Simulation summary

Within HSE06 (relaxed in HSE06), F on O's site in amorphous Ga-Zn oxide (Ga:Zn = 2:1) (mean over sites) (remark: a learned potential made the glass; not checked against measurements) is found to have a reaction energy ΔE for V_O (charge 0) + ½F2 → filled site (charge +1) with E_F at the conduction band minimum (negative if favourable) of -3.87 eV and a reaction energy ΔE for V_O (charge +2) + ½F2 → filled site (charge +1) with E_F at the conduction band minimum (negative if favourable) of -4.87 eV.

Within DD-PBE0, N-doped amorphous In-Zn-O (one N_O, In:Zn = 1:1) (averaged over sites) (remark: a learned potential made the glass; not checked against measurements, and a related check on crystals missed; the sites that gave a value needn't be typical) is found to have a reaction energy ΔE for V_O (charge 0) + ½N2 → filled site (charge -1) with E_F at the conduction band minimum (negative if favourable) of 0.76 eV.